Simulation summary

formula  space group  system  method  remark  result
Mg2IrSi2  P4/mbm  (100) surface, 6.2 Å film  MS1  -  DOS within ~0.2 eV of E_F 0.433 states/eV per atom
Pt₄La₃Ge₂Si₂  Immm, no. 71  neutral lanthanum self-interstitial (Laᵢ), 33-atom cell  GGA-PBEsol  -  DOS within ~0.4 eV of E_F 0.599 states/eV per atom
NaSiGe5  Cmc21  -  r²SCAN  doubtful: the k-mesh, or the interpolation on it, may be too coarse  compression modulus 51 GPa
NiPdSb(110) surface  F4̄3m, no. 216  6.2 Å film  r²SCAN+rVV10  -  calculated band gap E_g 0.00 eV